First-principles data

DFT-HSE06 gives the (V_C + P_Si) complex in 4H-SiC (most stable geometry for each charge state) (remark: not checked against measurements) a hydrostatic strain-induced shift in formation energy for charge state q = +1 at ΔV/V = -1.5%, with EF at the valence band maximum of -56 meV, a hydrostatic strain-induced shift in formation energy for charge state q = +1 at ΔV/V = +1.5%, with EF at the valence band maximum of 43 meV, a strain-induced shift in formation energy under -2% in-plane biaxial strain on (001), q = +1, EF = E_VBM of -566 meV, a strain-induced shift in formation energy under +2% in-plane biaxial strain on (001), q = +1, EF = E_VBM of 554 meV, a ΔE_form (-1% strain, uniaxial stress ∥ [100], q = +1, EF at VBM, most stable orientation) of -53 meV and a ΔE_form (+1% strain, uniaxial stress ∥ [100], q = +1, EF at VBM, most stable orientation) of 135 meV. DFT-HSE06 gives Al_Hf in polar orthorhombic HfO2 (Pca21) (most stable geometry for each charge state) (remark: not checked against measurements) a hydrostatic strain-induced shift in formation energy for charge state q = -1 at ΔV/V = -1.5%, with EF at the valence band maximum of -53 meV, a hydrostatic strain-induced shift in formation energy for charge state q = -1 at ΔV/V = +1.5%, with EF at the valence band maximum of 37 meV, a strain-induced shift in formation energy under +2% in-plane biaxial strain on (001), q = -1, EF = E_VBM of -7 meV, a change in defect formation energy at -1% strain under uniaxial stress along [100], charge state -1, Fermi level at the VBM of -6 meV and a change in defect formation energy at +1% strain under uniaxial stress along [100], charge state -1, Fermi level at the VBM of -13 meV.